First-principles data

formula, case, theory, remark, interatomic distance between the attacked and leaving silicon atoms [Å], Si–Cl distance (attacked atom to the molecule's Cl) [Å], internuclear distance r from the transferred H to the Cl of the attacking molecule [Å], separation between the departing silicon and the hydrogen being transferred [Å]
"SiOₓ glass (x = 1.5, simulated as Si₄₄O₆₆)", "reaction Si-Si + HCl → Si-Cl + H-Si of one molecule with one Si-Si bond, FS, typical 2.37 Å Si–Si bond with attacked Si (3 O, 1 Si) and leaving Si (2 O, 2 Si, angles to the bond 99°, 109°, 117°)", r2SCAN+rVV10, the glass is a bond-switching model, 4.05, 2.00, 4.55, 1.48